Calculations on the reaction Al(N(CH3)2)3* + Ti(N(CH3)2)2Cl2* → Al(N(CH3)2)3Cl* + Ti(N(CH3)2)2Cl* on Al-terminated γ-TiAl(110) with harmonic transition-state theory on r2SCAN+rVV10//rev-vdW-DF2 (remark: the same calculation in rev-vdW-DF2 missed its lab check on barriers; the slab's lower magnetic state isn't used) yield a log10 of the forward rate constant in s⁻¹ at 200 °C, per site at unit coverages of -5.2, a log10 of the forward rate constant in s⁻¹ at 300 °C, per site at unit coverages of -2.0, a log10 of the forward rate constant in s⁻¹ at 400 °C, per site at unit coverages of 0.3 and a log10 of the reverse rate coefficient in s⁻¹ per surface site at 300 °C, for unit coverages of the reacting species of -1.1.